{"compound": "Rh(111) surface under thermal ALD of Rh with RhH(PF3)4 and 1,3-cyclohexadiene supplied in turn", "system": "doses: 10 Pa for 2 s then 100 Pa for 10 s, with 5 s purges, chd: 1,3-cyclohexadiene", "method": "a mean-field microkinetic model on r2SCAN+rVV10//rev-vdW-DF2 (worse than guessing on published processes)", "remark": "this model missed its lab check; the slab's lower magnetic state isn't used; unlimited, CVD-like growth from an endless supply of gas, with solid Rh2P favoured", "net Rh gain per ALD cycle at a substrate temperature of 100 °C [atoms/nm²]": 5.9}
{"compound": "clean (111) surface of copper", "system": "RuO4 adsorbed, 0.88 nm² supercell", "method": "r2SCAN+rVV10", "adsorption-induced change in cell dipole moment, positive with the positive end outward [e Å]": -0.26, "work function change ΔΦ on adsorption [eV]": 0.55, "zero-point vibrational energy correction to E_ads [eV]": -0.03, "entropy change on adsorption (harmonic approximation, 250 °C, 1 bar) [J/(mol K)]": -169}
{"compound": "pseudomorphic Fe overlayer on Re(0001)", "method": "r2SCAN+rVV10", "remark": "this method missed its lab check on wetting", "differential formation energy per atom of monolayer 1, unstrained bulk metal reference (wetting if negative) [eV]": 0.16, "differential formation energy per atom of monolayer 2 (reference: unstrained bulk metal) [eV]": -0.02, "differential formation energy per atom of monolayer 3 (reference: unstrained bulk metal) [eV]": 0.19, "Δγ = (E_ML/sub − E_sub − N E_bulk)/A [J/m^2]": 0.39, "per-atom atomization energy of the first adsorbed monolayer, to free atoms and the bare substrate [eV]": 4.72, "subsurface burial energy of the first monolayer, per atom (negative if burial is favored) [eV]": 0.40}
{"compound": "bare copper(111) versus amorphous HfO2, OH coverage 6.7 nm⁻²", "system": "initial uptake of (cyclopentadienyl)tris(dimethylamido)hafnium after the inhibitor acetylacetone (enol) (100 Pa; a full layer wherever it stays), at 10 Pa precursor", "method": "transition-state theory on r2SCAN+rVV10 (no better than guessing on published processes)", "remark": "this method missed its lab check on sticking probabilities; first steps on ideal surfaces, not a film's selectivity; one patch of a glass that a learned potential made; this approach missed its lab check on selectivity; uptake on Cu(111) is rough; uptake on HfO2 is rough", "log10 of the uptake rate ratio of Cu(111) to HfO2 at 150 °C": 16.0}